tungsten(VI) oxide (space group Pnma, no. 62); r2SCAN+rVV10; formation energy per atom: -2.3 eV/atom; vs measured: WO3 (P21/c): formation enthalpy = -201.45 kcal/mol (298 K, yellow form)